Simulation summary

1. HfTiSn2S8 (space group C2/m), +1.5% shear strain between [100] and [010]: DFT-r2SCAN average distance from each atom to its closest neighbor 2.497 angstrom, minimum first-shell distance around Hf 2.531 angstrom, distance from Hf to its farthest first-shell neighbor 2.582 angstrom
2. Se2SnZn (space group No. 187), using the ZnSnS2 cell parameters: rev-vdW-DF2 average distance from each atom to its closest neighbor 2.519 angstrom, average first-shell bond length around the Se site 2.557 angstrom
3. MnP-type PtSi, (001)-plane biaxial strain: +2%, cell clamped out of plane: DFT-PBEsol average distance from each atom to its closest neighbor 2.430 angstrom, minimum first-shell distance around Pt 2.430 angstrom, distance from Pt to its farthest first-shell neighbor 2.935 angstrom
4. BSb, 2D sheet, biaxial in-plane strain ε = +2%: DFT-PBEsol average distance from each atom to its closest neighbor 2.179 angstrom, distance between the outermost atomic planes 0.000 angstrom, minimum first-shell distance around Sb 2.179 angstrom, distance from Sb to its farthest first-shell neighbor 2.179 angstrom
5. AuGaBr4, sheet, on the lattice of AgGaBr4: DFT-PBE average distance from each atom to its closest neighbor 2.609 angstrom, distance between the outermost atomic planes 3.122 angstrom, ⟨dNN⟩ (Au site, 6-fold coordination) 2.877 angstrom
6. GeSc2Te4, 2D sheet: DFT-PBEsol average distance from each atom to its closest neighbor 2.862 angstrom, distance between the outermost atomic planes 10.27 angstrom, lattice parameter a 4.102 angstrom, ⟨dNN⟩ (Sc site, 6-fold coordination) 2.922 angstrom
7. GaNbNi2 (space group No. 123): DFT-PBEsol average distance from each atom to its closest neighbor 2.516 angstrom, lattice parameter a 2.774 angstrom, unit-cell edge length c 6.642 angstrom, ⟨dNN⟩ (Ga site, 14-fold coordination) 2.672 angstrom
8. GeP, sheet, +0.5% biaxial strain in its plane: DFT-r2SCAN average distance from each atom to its closest neighbor 2.343 angstrom, distance between the outermost atomic planes 4.872 angstrom, minimum first-shell distance around P 2.334 angstrom, distance from P to its farthest first-shell neighbor 2.376 angstrom
9. CuMo2Ru (space group No. 99), using the Ti2RuCu cell parameters: DFT-PBEsol average distance from each atom to its closest neighbor 2.615 angstrom, ⟨dNN⟩ (Mo site, 14-fold coordination) 2.827 angstrom
10. Au6CdLi (space group No. 123), +1.5% [110]/[001] shear strain: DFT-PBEsol average distance from each atom to its closest neighbor 2.819 angstrom, minimum first-shell distance around Li 2.802 angstrom, distance from Li to its farthest first-shell neighbor 2.870 angstrom
11. 8H-CSi, (10-10)-plane biaxial strain: +3%, cell clamped out of plane: DFT-PBEsol average distance from each atom to its closest neighbor 1.907 angstrom, minimum first-shell distance around Si 1.906 angstrom, distance from Si to its farthest first-shell neighbor 1.946 angstrom
12. Mn2NiCu (space group R3m), +2.4% shear strain between [0001] and [11-20]: DFT-r2SCAN average distance from each atom to its closest neighbor 2.404 angstrom, minimum first-shell distance around Ni 2.459 angstrom, distance from Ni to its farthest first-shell neighbor 2.543 angstrom